Computed values

Within PBEsol, W$_2$RuPt in I4/mmm is found to have an electronic density of states near the Fermi level (within about 0.2 eV) of 0.455 states/eV per atom, an avg. Fermi velocity v$_F$ of 6.859 10⁵ m/s, a Voigt–Reuss–Hill shear modulus of 178.4 GPa, a Hill-averaged Young's modulus of 454.3 GPa, a single-crystal elastic constant C11 of 469.4 GPa and a single-crystal elastic constant C12 of 312.0 GPa. GaPbS in R-3m was studied in optPBE-vdW, where its electronic density of states near the Fermi level (within about 0.2 eV) equals 0.613 states/eV per atom. MgTaIr$_2$ in Fm-3m was studied in PBEsol, where its electronic density of states near the Fermi level (within about 0.2 eV) equals 0.921 states/eV per atom, its avg. Fermi velocity v$_F$ equals 3.153 10⁵ m/s, its ħω_p (directional average) equals 4.609 eV and its orientation-averaged ρλ product equals 9.144 10⁻¹⁶ Ω m². Within LDA (VWN), Co2ZrGe2 in I4/mmm is found to have an electronic density of states near the Fermi level (within about 0.2 eV) of 0.670 states/eV per atom.